1. (0001)-oriented wurtzite Al0.67Sc0.33N between short-circuited titanium-terminated TiN(111) electrodes, 8 cation planes thick, ordered alloy with zigzag chains of the rarer cation, rock-salt TiN strained to fit the film, abrupt single-domain model, with Nb in place of the metal of the electrode's first plane at its top interface, polarized away from the top interface: r2SCAN+rVV10 (remark: not checked against measurements; the electrode is strained by up to 5.6%) change in the top-interface n-type Schottky barrier height relative to the unmodified interface -0.01 eV
2. short-circuited W(110)/Hf0.5Zr0.5O2(001)/W(110) capacitor with a polar Pca2_1 film, 8 cation planes thick, ordered alloy, bcc W strained to fit the film, abrupt single-domain model, polarization counted from cubic fluorite, with Ti in place of the metal of the electrode's first plane at its top interface, polarized toward the top interface: LDA on r2SCAN+rVV10 geometries (remark: not checked against measurements; a band edge is near the Fermi level in r2SCAN+rVV10, so carriers may spill into the film; electrons in the film probably pin an interface's barrier) change in the top-interface n-type Schottky barrier height relative to the unmodified interface -1.45 eV